First-principles data

clean m-HfO₂(-111), Ti atom (bonded to 4 Cl, and to O of the surface) of intact adsorbed TiCl4, θ = 0.76 nm⁻²; r2SCAN on r2SCAN+rVV10 geometries (remark: less sure, as electrons probably drifted into a level that the hole pulls down); q_Bader(Ti) with the core hole (hole charge included): 1.83 e; increase in the adsorbate's Bader electron population with the core hole (an overestimate of the charge transfer): 0.55
amorphous indium-zinc oxide (5:1 In:Zn), In atom (neighbours O at 2.06, 2.12, 2.12, 2.26, 2.36 and 2.58 Å; nearest metal Zn at 2.92 Å), pristine structure from quench run 1; LAK ΔSCF on r2SCAN geometries (remark: not checked against measurements; a learned potential made the glass); In 3d core-level shift (CLS) from the mean In binding energy in the pristine film: 0.33 eV
cubic Cu (space group Fm-3m), Heᵢ defect, competing low-energy geometry, He–Cu coordination number 6, d(He–nearest ideal Cu site) = 1.79 Å; PBEsol on rescaled r2SCAN geometries (remark: not checked against measurements); ΔE without ZPE vs. the lowest-energy r2SCAN site (He next to 4 Cu): 0.02 eV
zinc blende GaN with Zn on 25% of the cation sites and Hf on 25% of the cation sites, stress-free, one quasi-random Ga24Zn12Hf12N48 cell; DFT-PBEsol (remark: the same calculation in HSE06 missed its lab check); calculated E_g (counting any defect levels): 1.22 eV
vanadium–rhodium interface formed by joining the bcc V(110) and fcc Rh(111) surfaces, from bottom to top, strain no more than 2.5%, close-packed rows aligned; DFT-r2SCAN (remark: an idealized interface); interlayer spacing at the V (bottom)/Rh (top) interface: 2.09 Å; V–Rh distance of closest approach at the interface with Rh on top of V: 2.45 Å
cubic Au1 Li2 Sn1 (space group F-43m); RPBE + Boltzmann transport with electron-phonon scattering (remark: the same calculation in r2SCAN missed its lab check); ρ_ph(295 K): 13.1 μΩ cm; electron mean free path λ at 295 K, from the ρλ product and the phonon-limited resistivity: 9.50 nm
tetragonal Ca1 P2 Pd2 (space group I4/mmm); TASK (remark: not checked against measurements); ballistic-limit conductance per cross-sectional area, current crossing the (001) plane: 0.655 ×10¹⁵ S/m²; ballistic-limit conductance per cross-sectional area, current crossing the (100) plane: 0.484 ×10¹⁵ S/m²; ballistic-limit conductance per cross-sectional area, current crossing the (110) plane: 0.496 ×10¹⁵ S/m²; ballistic-limit conductance per cross-sectional area, current crossing the (101) plane: 0.533 ×10¹⁵ S/m²; ballistic-limit conductance per cross-sectional area, current crossing the (111) plane: 0.513 ×10¹⁵ S/m²; orientation-averaged ballistic conductance per unit area: 0.565 ×10¹⁵ S/m²
reaction PhEt* → cyclo[C(CHCH3)CHCHCHCHCH]* + H* on Mo(111), PhEt: ethylbenzene; harmonic transition-state theory on rev-vdW-DF2 (remark: this method missed its lab check on barriers); log10 of the forward rate constant in s⁻¹ at 200 °C: 11.3; log10 of the forward rate constant in s⁻¹ at 300 °C: 11.6; log10 of the forward rate constant in s⁻¹ at 400 °C: 11.8; log10 k_b (s⁻¹ per site, unit coverages) at 300 °C: 7.0; log10 γ at 300 °C, γ = reaction probability per gas-surface collision: 0.0
gas-phase reaction Cu(iPr-fmd)2 → Cu(iPr-fmd) + iPr-fmd, iPr-fmd: N,N'-diisopropylformamidinato; ωB97M-V//PBE0-D3(BJ) (remark: not checked against measurements); BDE at 298 K: 260.1 kJ mol⁻¹; free energy change ΔG for the reaction at 298 K, 1 bar: 195 kJ mol⁻¹; free energy change ΔG for the reaction at 500 K, 1 bar: 150 kJ mol⁻¹; free energy change ΔG for the reaction at 700 K, 1 bar: 105 kJ mol⁻¹
the gas-phase dissociative electron attachment e⁻ + TaCl(NH2) → Ta(NH2) + Cl⁻; ωB97M-V//ωB97X-D3(BJ) (remark: not checked against measurements; a ground state's spin is unsure; spin-contaminated); 0 K thermochemical limit for the reaction: 1.43 eV
polar orthorhombic (Pca21) HfO2 with Gd on 6.25% of the cation sites, Sc on 6.25% of the cation sites and compensating vacancies on 3.12% of the O sites, stress-free, one quasi-random Hf28Gd2Sc2O62 cell, uniform polarization reversal through the tetragonal structure; DFT-r2SCAN (remark: the same calculation in r2SCAN+rVV10 missed its lab check; real films switch at far lower fields); homogeneous-switching coercive field from the path's steepest slope, forward: 10.4 MV/cm; ideal coercive field from the steepest point of the switching energy profile, backward: 8.0 MV/cm
unbroken, regular Si-O bond in the vicinity of the a-SiO₂-on-a-InGaZnO₄ interface (model no. 2), 2.1 Å into the amorphous SiO2 from interface 1, total charge 0, reaction: Si-O + H2 → Si-H + H-O; r2SCAN + harmonic transition-state theory (remark: one path at one site in one model; may include a change elsewhere in the stack; the reactants have a lower arrangement; only H's modes are counted; no tunnelling; not checked against measurements); factor by which the forward reaction is faster with hydrogen than with deuterium at 125 °C: 1.1; factor by which the forward reaction is faster with hydrogen than with deuterium at 400 °C: 1.5
diamond cubic Si (space group Fd-3m), (Zn_Si + B_Si) complex, charge -1, C3v symmetry, atom: the defect's B, with 3 Si as neighbours; DFT-r2SCAN; ω_E (stiffest axis, all other atoms clamped): 620 cm-1; ν̃_E (intermediate-stiffness axis, all other atoms fixed): 618 cm-1; ν̃_E (softest axis, all other atoms fixed): 340 cm-1
Gd-doped wurtzite Al₀.₈₃Sc₀.₁₇N with Gd on 8.33% of cation sites, zero external stress, random alloy modelled by one Al₃₆Sc₈Gd₄N₄₈ SQS; r2SCAN+rVV10 (remark: this method missed its lab check); kt2 (electromechanical coupling): 13.7 %
orthorhombic Hf1 O4 Zr1 (space group Cmmm), Na_Hf defect; r2SCAN with HSE06 band edges + a polaron self-interaction correction; ZPL of the conduction-band-to-defect transition (initial charge state -2): 4.22 eV; d_FC (electron capture, initial charge state -2): 1.48 eV; mean phonon energy ħω for electron capture at q = -2: 51 meV; Huang–Rhys factor S (lower bound, electron capture, q = -2): 29.1; classical CC-diagram barrier to nonradiative electron trapping by a defect of charge -2: 1.27 eV; free-to-bound emission linewidth at room temperature (electron capture in charge state -2): 0.74 eV
anatase-phase TiO₂ with 1 Ti replaced by Y and 1 O replaced by Cl in a cell of 8 formula units, space group P1, fully optimized lattice, most stable atomic arrangement found, axes referred to ideal anatase with a ≤ b; DFT-PBEsol (remark: the same calculation in PBEsol on the r2SCAN+rVV10 structure missed its lab check; functionals give different space groups); electronic contribution to the permittivity along a: 6.06; high-frequency dielectric constant along b: 6.04; clamped-ion dielectric constant in the c direction: 5.84
cyclo[CH₂CH₂CH₂CH₂CH₂]* on Ir(211); rev-vdW-DF2 (remark: this method missed its lab check); binding energy to the surface (negative if bound): -0.74 eV; formation energy referenced to gas-phase CH₄ and H₂: 2.72 eV
W (space group Im-3m), free-standing 0.43 nm diameter [110] nanowire, 4 atoms per repeat; PBEsol on rescaled r2SCAN geometries (remark: not checked against measurements); energy ΔE above the bulk crystalline phase (T = 0 K): 3.454 eV atom⁻¹; effective surface energy γ_eff at 0 K (excess energy per nominal area): 3.73 J/m2
wurtzite AlN, Fe_Al defect, -1 charge state with 4 unpaired e⁻; r2SCAN + T-matrix (remark: not checked against measurements; the defect's scattering is probably a little low; a weak resonance can come from the cell's size; leaves out scattering by the defect's spin or reorientation); resonant frequency of phonon–defect scattering: 3.8 THz
CH₃OH(a) → CH₃O(a) + H(a) on the Si-terminated (112) face of the tetragonal polymorph of WSi₂; r2SCAN+rVV10//rev-vdW-DF2 (remark: the same calculation in rev-vdW-DF2 missed its lab check); transition-state energy relative to the adsorbed reactant: 0.49 eV; transition-state energy referenced to the vapor-phase reactant: -0.38 eV
4H-SiC(0001), with one OH on each top Si atom, recoil ejection of OH from the surface, one run with OH recoiling as a unit at an initial 6.957 eV along the outward normal, bound to the surface by 1 O–Si bond, its O starting 0.41 Å below the uppermost atom, 0.98 nm² supercell at 0 K; r2SCAN molecular dynamics; maximum substrate atom displacement at the moment of OH escape: 0.39 Å
bare TiN(100), reaction imidazole → N2C3H3* + H* (by N-H scission, with the H going to the surface's N), 1.16 nm² cell; rev-vdW-DF2//r2SCAN+rVV10 (remark: r2SCAN+rVV10 missed its lab check on barriers); transition-state energy referenced to the reactants at infinite separation: -0.10 eV
melt-quenched amorphous InGaZnO₄ (quench rate 3 K/ps), O atom (bonded to 3 In and 1 Ga; 3.42 Å from the defect) at an O vacancy holding one H (charge +1; as H on metal; the missing O was bonded to 2 In, 1 Ga and 1 Zn; nearest metals In at 2.1 Å, Zn at 2.2 Å, Ga at 2.2 Å, In at 2.8 Å and Ga at 3.3 Å); HSE06 on r2SCAN geometries (remark: such values missed their lab check; a learned potential made the glass; includes a lasting rearrangement of the glass); oxygen-17 quadrupolar coupling C_Q: -2.76 MHz
tetragonal P42/nmc Hf₀.₅Zr₀.₅O₂ with Y substituting 6.25% of the cation sites and charge-compensating vacancies on 1.56% of the O sites, ε_xx = ε_yy = +3% referred to the polar phase's (001) plane, this phase's own lowest-energy orientation, one SQS realization, Hf₁₅Zr₁₅Y₂O₆₃; DFT-r2SCAN (remark: not checked against measurements; the tetragonal cell is distorted, and is tetragonal only on average); minimum pseudocubic lattice parameter: 5.102 Å; length of the middle pseudocubic axis: 5.219 Å; longest pseudocubic axis: 5.436 Å
reaction 3 MoCl4(g) + 7/2 SiH2I2(g) → Mo3Si(s) + 5/2 SiCl2(g) + 7 HCl(g) + 7 I(g); rev-vdW-DF2 (remark: this method missed its lab check, putting depositions too far uphill); E_elec(products) − E_elec(reactants): 12.02 eV; free energy of reaction, ΔG_r, at 200 °C and a partial pressure of 1 bar for each gas: 6.69 eV; free energy of reaction, ΔG_r, at 300 °C and a partial pressure of 1 bar for each gas: 5.61 eV; free energy of reaction, ΔG_r, at 400 °C and a partial pressure of 1 bar for each gas: 4.53 eV
the gas-phase reaction LaCl3(NHMe2) → LaCl3 + HNMe2; r2SCAN-D4//PBE0-D3(BJ) (remark: not checked against measurements); BDE at 298 K: 129.3 kJ mol⁻¹
the aqueous oxidation of the Si-Si bond of SiF2-Si on an edge of a ten-atom cage cut from silicon and capped with H, as on a (100) face (a cluster model of silicon) by peracetic acid, 3 further explicit waters, etchant at 1 mol/L, multistep oxidation; ωB97M-V/SMD//B3LYP-D4 (remark: this method missed its lab check); electronic energy of the reactant complex relative to the isolated reactants: -36.2 kJ mol⁻¹; electronic energy of TS1 (Si–O bond formation and H transfer) relative to the separated reactants: -21.7 kJ mol⁻¹; electronic energy of the adduct intermediate relative to the separated reactants: -36.6 kJ mol⁻¹; electronic energy of the second transition state relative to the separated reactants (Si-O forms, Si-Si breaks, O-O breaks and H transfer): -9.0 kJ/mol; relative electronic energy of the product complex (separated reactants set to zero): -565.6 kJ mol⁻¹
nitrided SiO2 on the polar faces of 4H-SiC, Si atom (bonded to 4 O at 1.59 to 1.65 Å; 1.7 Å into the amorphous SiO2 from the interface at the C face (000-1) of 4H-SiC) in a stack; HSE06 ΔSCF (remark: atoms' shifts narrowly missed their lab check; one small model of the interface; the frozen core made Si's shifts 12% too large in test molecules; includes this model's interface dipole); Si 2p XPS peak shift toward higher binding energy from the average position inside the 4H-SiC: 2.47 eV
the gas-phase dissociative ionization e⁻ + TaCl2(OEt) → TaCl2⁺ + OEt + 2 e⁻; ωB97M-V//ωB97X-D3(BJ) (remark: not checked against measurements; spin-contaminated; a structure keeps a stray imaginary mode); 0 K thermochemical limit for the reaction: 12.87 eV
beta-Si3N4 (space group P63/m), Ge on N's site, on the N site with 3 Si neighbours at a mean 1.73 Å, net spin 1 μB at charge 0 and 0 μB at charge -1, in a metastable form at charge -1; DFT-HSE06 (remark: one charge is never the lowest (negative U)); mass-weighted structural difference ΔQ = (Σ m_i ΔR_i²)^½ between charge states 0 and -1: 0.96 amu^½ Å; ΔR_max between charge states 0 and -1: 0.14 Å
two-atom system of uncharged F and I in free space, lowest-energy state found, with respect to the isolated atoms; scalar-relativistic PBE0 (remark: not checked against measurements); pair interaction energy at an interatomic distance of 0.5 Å: 934.3 eV; pair interaction energy at an interatomic distance of 0.6 Å: 531.7 eV; pair interaction energy at an interatomic distance of 0.7 Å: 323.4 eV; pair interaction energy at an interatomic distance of 0.8 Å: 203.0 eV; pair interaction energy at an interatomic distance of 0.9 Å: 125.2 eV; pair interaction energy at an interatomic distance of 1 Å: 74.68 eV
hydroxyl-terminated wurtzite ZnO(0001) with bridging OH at a surface density of 5.6 nm⁻², C atom (in C2H5S; bonded to 3 H and C) of the adsorbed product of the step OH* + EtSH → SEt* + H2O, θ = 0.92 nm⁻²; PBEsol ΔSCF on r2SCAN+rVV10 geometries (remark: its lab check passed, but had no case like this; the slab has an unscreened polarization field; the slab's own field lowers the top's lines by roughly 0.2 eV against the substrate's; the product may have lower forms); C 1s XPS binding energy referred to the vacuum level of the surface before adsorption and calibrated to a single measured peak: 288.77 eV